DFT results

- Y2PdPt2 [P4/mbm]: r²SCAN absorption of a small sphere in water (400 to 700 nm) 17 μm²/μm³, absorption of a small sphere in water (700 to 1350 nm) 6.7 μm²/μm³
- Y4Sb2PTe [P2/m]: r²SCAN+rVV10 absorption of a small sphere in water (400 to 700 nm) 11 μm²/μm³, absorption of a small sphere in water (700 to 1350 nm) 6.4 μm²/μm³
- YPt2AlSi [P4/nmm]: r²SCAN absorption of a small sphere in water (400 to 700 nm) 27 μm²/μm³, absorption of a small sphere in water (700 to 1350 nm) 7.1 μm²/μm³
- Sc6PdSn2 [P-62m]: r²SCAN absorption of a small sphere in water (400 to 700 nm) 18 μm²/μm³, absorption of a small sphere in water (700 to 1350 nm) 7.0 μm²/μm³
- Sc3Pd2In3 [P-62m]: r²SCAN absorption of a small sphere in water (400 to 700 nm) 19 μm²/μm³, absorption of a small sphere in water (700 to 1350 nm) 4.7 μm²/μm³
- La2NiIr3Al4 [P-4m2]: r²SCAN absorption of a small sphere in water (400 to 700 nm) 14 μm²/μm³, absorption of a small sphere in water (700 to 1350 nm) 6.1 μm²/μm³
- CaNiZn2 [Cmcm]: r²SCAN absorption of a small sphere in water (400 to 700 nm) 23 μm²/μm³, absorption of a small sphere in water (700 to 1350 nm) 5.1 μm²/μm³
- NbNi2TeSe2 [P21/m]: r²SCAN+rVV10 absorption of a small sphere in water (400 to 700 nm) 12 μm²/μm³, absorption of a small sphere in water (700 to 1350 nm) 5.1 μm²/μm³
- LaPd2Au10 [Fmmm]: r²SCAN absorption of a small sphere in water (400 to 700 nm) 19 μm²/μm³, absorption of a small sphere in water (700 to 1350 nm) 5.0 μm²/μm³
- HgCd2O3 [Imm2]: r²SCAN absorption of a small sphere in water (400 to 700 nm) 11 μm²/μm³, absorption of a small sphere in water (700 to 1350 nm) 6.7 μm²/μm³
- ScNi4Sb [F-43m]: r²SCAN absorption of a small sphere in water (400 to 700 nm) 10 μm²/μm³, absorption of a small sphere in water (700 to 1350 nm) 2.9 μm²/μm³
- Ti6MoIr5 [Cmmm]: r²SCAN absorption of a small sphere in water (400 to 700 nm) 8.8 μm²/μm³, absorption of a small sphere in water (700 to 1350 nm) 4.2 μm²/μm³
- Ta3Nb8 [C2/m]: r²SCAN absorption of a small sphere in water (400 to 700 nm) 14 μm²/μm³, absorption of a small sphere in water (700 to 1350 nm) 4.4 μm²/μm³
- Pd3Be [Cmcm]: r²SCAN absorption of a small sphere in water (400 to 700 nm) 17 μm²/μm³, absorption of a small sphere in water (700 to 1350 nm) 4.5 μm²/μm³
- Mn3Pd4Ge [I4/mmm]: r²SCAN absorption of a small sphere in water (400 to 700 nm) 13 μm²/μm³, absorption of a small sphere in water (700 to 1350 nm) 4.3 μm²/μm³
- NdPt3B [P4mm]: r²SCAN absorption of a small sphere in water (400 to 700 nm) 12 μm²/μm³, absorption of a small sphere in water (700 to 1350 nm) 2.9 μm²/μm³
- Ba6Au5Bi [Immm]: r²SCAN absorption of a small sphere in water (400 to 700 nm) 29 μm²/μm³, absorption of a small sphere in water (700 to 1350 nm) 9.7 μm²/μm³
- TiV3Ga2C2 [P3m1]: r²SCAN absorption of a small sphere in water (400 to 700 nm) 12 μm²/μm³, absorption of a small sphere in water (700 to 1350 nm) 5.1 μm²/μm³
- FeCo2 [Cmmm]: r²SCAN absorption of a small sphere in water (400 to 700 nm) 15 μm²/μm³, absorption of a small sphere in water (700 to 1350 nm) 5.9 μm²/μm³
- Sr2Au6GaSi [R-3m]: r²SCAN absorption of a small sphere in water (400 to 700 nm) 25 μm²/μm³, absorption of a small sphere in water (700 to 1350 nm) 5.4 μm²/μm³
- Y2TaB6 [P6/mmm]: r²SCAN absorption of a small sphere in water (400 to 700 nm) 14 μm²/μm³, absorption of a small sphere in water (700 to 1350 nm) 6.1 μm²/μm³
- Nb2W3 [I4/mmm]: r²SCAN absorption of a small sphere in water (400 to 700 nm) 11 μm²/μm³, absorption of a small sphere in water (700 to 1350 nm) 4.3 μm²/μm³
- YNi2Ga3 [P6/mmm]: r²SCAN absorption of a small sphere in water (400 to 700 nm) 16 μm²/μm³, absorption of a small sphere in water (700 to 1350 nm) 8.8 μm²/μm³
- Y2ScAl3 [P4/mmm]: r²SCAN absorption of a small sphere in water (400 to 700 nm) 13 μm²/μm³, absorption of a small sphere in water (700 to 1350 nm) 3.3 μm²/μm³